Formula	Case	Method	Remark	Result
amorphous oxide of In and Zn in the atomic ratio 1:3	In atom (bonded to 5 O; 3.82 Å from the defect) at an O vacancy (charge +2; the missing O was bonded to 3 In and 1 Zn; nearest metals In at 2.0 Å, Zn at 2.3 Å, In at 2.4 Å, In at 2.7 Å and In at 3.5 Å)	DFT-r2SCAN	such values missed their lab check, which had only other elements; a learned potential made the glass; includes a lasting rearrangement of the glass	quadrupole coupling C_Q of ¹¹⁵In 286 MHz; field-gradient asymmetry η 0.43
amorphous oxide of In and Ga in the atomic ratio 2:1	In atom (bonded to 6 O; 2.63 Å from the defect) at interstitial H (charge -1; as a hydroxyl; nearest metals In at 2.6 Å, In at 2.6 Å, In at 2.8 Å, In at 2.9 Å and In at 3.3 Å)	HSE06 on r2SCAN geometries	such values missed their lab check, which had only other elements; a learned potential made the glass; metals trap two of the electrons, and in HSE06 such forms are almost never as stable as charge +1	quadrupole coupling C_Q of ¹¹⁵In 246 MHz
amorphous In-Ga-Zn oxide (In:Ga:Zn = 3:1:1)	In atom (bonded to 6 O at 2.07 to 2.35 Å) (the higher in coupling of 2 such), defect-free, quenched sample 7	LAK on r2SCAN geometries	such values missed their lab check, which had only other elements; a learned potential made the glass; the sign means little, as η is near 1	quadrupole coupling C_Q of ¹¹⁵In 201 MHz
amorphous In-Ga-Zn oxide (In:Ga:Zn = 2:1:1)	In atom (bonded to 5 O; 2.79 Å from the defect) at an O vacancy holding two H (charge +2; as one H on metal and a hydroxyl; the missing O was bonded to 1 In, 2 Ga and 1 Zn; nearest metals Ga at 1.7 Å, Zn at 2.0 Å, In at 2.2 Å, Ga at 2.9 Å and In at 3.8 Å)	HSE06 on r2SCAN geometries	such values missed their lab check, which had only other elements; a learned potential made the glass	quadrupole coupling C_Q of ¹¹⁵In -114 MHz
amorphous phase of InGaZnO₄ (3 K/ps quench)	In atom (bonded to 6 O; 3.71 Å from the defect) at interstitial H (charge +1; as a hydroxyl; nearest metals Ga at 2.5 Å, In at 2.7 Å, Ga at 2.9 Å, In at 3.1 Å and Zn at 3.1 Å)	LAK on r2SCAN geometries	such values missed their lab check, which had only other elements; a learned potential made the glass	quadrupole coupling C_Q of ¹¹⁵In -176 MHz
amorphous oxide of In and Zn in the atomic ratio 2:1	In atom (with a share of the trapped electrons; neighbours O at 2.15, 2.15, 2.19 and 2.59 Å; nearest metal In at 2.78 Å; 3.63 Å from the defect) at interstitial H (charge -1; as a hydroxyl; nearest metals Zn at 2.4 Å, In at 2.5 Å, Zn at 2.8 Å, Zn at 2.8 Å and Zn at 2.9 Å)	DFT-r2SCAN	such values missed their lab check, which had only other elements; a learned potential made the glass; it may ionize in a larger cell; metals trap two of the electrons, and in HSE06 such forms are almost never as stable as charge +1; includes a lasting rearrangement of the glass	quadrupole coupling C_Q of ¹¹⁵In -384 MHz; field-gradient asymmetry η 0.56
amorphous oxide of In and Zn in the atomic ratio 5:1	In atom (bonded to 5 O; to 6 O without the defect; 2.43 Å from the defect) at an O vacancy holding two H (charge 0; as two H on metals; the missing O was bonded to 2 In and 1 Zn; nearest metals Zn at 1.9 Å, In at 2.2 Å, In at 2.4 Å, Zn at 3.2 Å and In at 3.4 Å)	LAK on r2SCAN geometries	such values missed their lab check, which had only other elements; a learned potential made the glass; the structure isn't a minimum in HSE06	quadrupole coupling C_Q of ¹¹⁵In -296 MHz
a-InGaZnO (In:Ga:Zn = 3:2:1)	In atom (bonded to 5 O; to 6 O without the defect; 2.74 Å from the defect) at an O vacancy (charge 0; the missing O was bonded to 2 In, 1 Ga and 1 Zn; nearest metals Zn at 1.5 Å, Ga at 1.7 Å, In at 2.2 Å, In at 2.7 Å and In at 3.2 Å)	LAK on r2SCAN geometries	such values missed their lab check, which had only other elements; a learned potential made the glass; the sign means little, as η is near 1	quadrupole coupling C_Q of ¹¹⁵In 188 MHz
amorphous oxide of In and Ga in the atomic ratio 1:2	In atom (bonded to 6 O; 3.92 Å from the defect) at an O vacancy holding two H (charge 0; as two H on metals; the missing O was bonded to 2 Ga; nearest metals Ga at 1.7 Å, Ga at 1.9 Å, Ga at 2.6 Å, In at 3.4 Å and In at 3.5 Å)	HSE06 on r2SCAN geometries	such values missed their lab check, which had only other elements; a learned potential made the glass; includes a lasting rearrangement of the glass	quadrupole coupling C_Q of ¹¹⁵In -285 MHz
amorphous In-Ga oxide (In:Ga = 1:1)	In atom (bonded to 5 O; 3.99 Å from the defect) at an O vacancy holding two H (charge +2; as one H on metal and a hydroxyl; the missing O was bonded to 3 Ga; nearest metals Ga at 1.9 Å, Ga at 2.0 Å, Ga at 2.4 Å, In at 3.3 Å and Ga at 3.3 Å)	DFT-r2SCAN	such values missed their lab check, which had only other elements; a learned potential made the glass	quadrupole coupling C_Q of ¹¹⁵In -173 MHz; field-gradient asymmetry η 0.10
a-InGaZnO (In:Ga:Zn = 1:4:1)	In atom (bonded to 5 O; to 6 O without the defect; 2.50 Å from the defect) at an O vacancy (charge +2; the missing O was bonded to 3 In and 1 Ga; nearest metals In at 2.4 Å, In at 2.5 Å, In at 2.5 Å, Ga at 2.5 Å and Ga at 3.2 Å)	LAK on r2SCAN geometries	such values missed their lab check, which had only other elements; a learned potential made the glass; includes a lasting rearrangement of the glass	quadrupole coupling C_Q of ¹¹⁵In 123 MHz
a-InGaZnO (In:Ga:Zn = 4:1:1)	In atom (bonded to 5 O; 3.33 Å from the defect) at an O vacancy (charge 0; the missing O was bonded to 2 In and 1 Ga; nearest metals Ga at 1.6 Å, In at 1.8 Å, In at 2.5 Å, In at 3.3 Å and In at 3.5 Å)	DFT-r2SCAN	such values missed their lab check, which had only other elements; a learned potential made the glass	quadrupole coupling C_Q of ¹¹⁵In -241 MHz; field-gradient asymmetry η 0.73